First-principles data

Formula  Symmetry  System  Method  Remark  Result
BiIn$_2$Sb  P4mm, no. 99  nanosheet, thickness of 2 layers  PBEsol+D3  doubtful  density of states within about 0.2 eV of the Fermi level 0.278 states/eV per atom
LuOs2Si2  I4/mmm  (100) surface, 4.1 Å film  PBE  -  density of states within about 0.2 eV of the Fermi level 0.969 states/eV per atom
NbSe$_2$  P6$_3$/mmc, no. 194  nanosheet, thickness of 2 layers  PBE  -  density of states within about 0.2 eV of the Fermi level 0.850 states/eV per atom
MoP  P-6m2  (11-20) surface, 4.8 Å film  PBEsol  doubtful  density of states within about 0.2 eV of the Fermi level 0.397 states/eV per atom
BTi  Pnma, no. 62  (0 0 1) slab, 4.5 Å thick film  PBEsol  -  density of states within about 0.2 eV of the Fermi level 1.008 states/eV per atom
CuSn  -  thin (10$\bar{1}$0)-oriented layer, thickness of about 7 Å, with substitution of the outermost Sn by Au  PBE  doubtful  density of states within about 0.2 eV of the Fermi level 0.403 states/eV per atom
GeSiW  I4mm, no. 107  (1 0 0) slab, 9.9 Å thick film  PBE  -  density of states within about 0.2 eV of the Fermi level 0.586 states/eV per atom
Pt2Mo-type VNi2  Immm  (010) surface, 8.8 Å film  PBE  -  density of states within about 0.2 eV of the Fermi level 1.259 states/eV per atom
vacancy-ordered double perovskite Cl$_6$Cs$_2$W  Fm$\bar{3}$m, no. 225  -  r2SCAN  doubtful: the average over energy may be far from the value at the Fermi level itself, and can even change the other way  density of states within about 0.2 eV of the Fermi level 1.486 states/eV per atom
MoW  Cmmm, no. 65  (0 1 0) slab, 6.7 Å thick film  PBEsol  -  density of states within about 0.2 eV of the Fermi level 0.835 states/eV per atom
CaSi  -  thin (001)-oriented layer, thickness of about 8 Å, with substitution of the outermost Ca by Ba  PBEsol  -  density of states within about 0.2 eV of the Fermi level 0.518 states/eV per atom
FeNiB2  Pmn21  (100) surface, 6.1 Å film  PBE  doubtful  density of states within about 0.2 eV of the Fermi level 0.528 states/eV per atom
CrMo$_3$N$_4$  P$\bar{6}$m2, no. 187  (11$\bar{2}$0) slab, 7.0 Å thick film  PBEsol  doubtful  density of states within about 0.2 eV of the Fermi level 0.606 states/eV per atom
Ag  Fm$\bar{3}$m, no. 225  -  PBEsol  -  density of states within about 0.2 eV of the Fermi level 0.276 states/eV per atom; mean Fermi velocity 13.88 10⁵ m/s
MoN$_2$W  Imm2, no. 44  (1 0 0) slab, 4.3 Å thick film  PBE  -  density of states within about 0.2 eV of the Fermi level 0.689 states/eV per atom
rock-salt LuBi  Fm-3m  (001) surface, 12.4 Å film  revPBE  -  density of states within about 0.2 eV of the Fermi level 0.135 states/eV per atom
Co2AlSi2  P-3m1  (0001) surface, 4.6 Å film  PBEsol  doubtful  density of states within about 0.2 eV of the Fermi level 0.317 states/eV per atom
TiSi  Cmmm  (010) surface, 12.6 Å film  PBEsol  -  density of states within about 0.2 eV of the Fermi level 0.682 states/eV per atom
C$_4$Hf$_2$MoTi  C2/m, no. 12  (0 1 0) slab, 4.7 Å thick film  r2SCAN  -  density of states within about 0.2 eV of the Fermi level 0.467 states/eV per atom
Ag$_2$Cd  Immm, no. 71  -  PBEsol  -  density of states within about 0.2 eV of the Fermi level 0.303 states/eV per atom
AlSb  I$\bar{4}$m2, no. 119  (1 0 0) slab, 13.7 Å thick film  PW91  -  density of states within about 0.2 eV of the Fermi level 0.403 states/eV per atom
CrTe$_4$Ti  C2/m, no. 12  nanosheet, thickness of 2 layers  LDA  -  density of states within about 0.2 eV of the Fermi level 0.405 states/eV per atom; largest spin moment on one atom 3.033 μB
CN$_2$Ta$_2$V  Amm2, no. 38  (0 1 0) slab, 4.5 Å thick film  PBE  -  density of states within about 0.2 eV of the Fermi level 0.831 states/eV per atom
IrNi2Cu  Pmmm  -  PBE  -  density of states within about 0.2 eV of the Fermi level 1.378 states/eV per atom; mean Fermi velocity 2.104 10⁵ m/s; spin polarisation near the Fermi level -10.80 %; largest spin moment on one atom 0.312 μB; shear modulus (Hill average) 87.56 GPa; Young's modulus (Hill average) 230.5 GPa